First-principles data

Formula; Symmetry; Case; Method; Voronoi spin population of the atom [electrons]
monoclinic hafnium oxide; P21/c, #14; Ta-for-Hf substitution complexed with a Sc-for-Hf substitution, charge +1, spin 1/2, about C1 symmetry, nucleus: Sc with 7 O at 2.05 to 2.31 Å, part of the defect, 2.19 Å from the atom with the most spin; r2SCAN on HSE06 geometries; -0.012